Calculated properties

H-covered Si(111) with one adatom bound to each topmost Si, etch step (*Si)3Si• + NF3(g) → (*Si)3SiF + NF2(g) (the dangling bond taking F from NF3), simulation box with 1.15 nm² in-plane area | HSE06-D3(BJ)//r2SCAN+rVV10 (remark: its k-points omit Γ, so the gap may be too wide) | lowest unoccupied level of the slab (after the step, with any gaseous product gone, relative to vacuum) -3.66 eV
(101) surface of α-cristobalite SiO2 with a single-silanol density of 4.9 nm⁻², etch step (*O)3SiCl + HF(g) + H2O(g) → (*O)2SiClF + *OH + H2O(g) (HF breaking the Si-O back bond, with H2O as the proton's relay), simulation box with 1.63 nm² in-plane area | HSE06-D3(BJ)//r2SCAN+rVV10 | lowest unoccupied level of the slab (after the step, with any gaseous product gone, relative to vacuum) -1.41 eV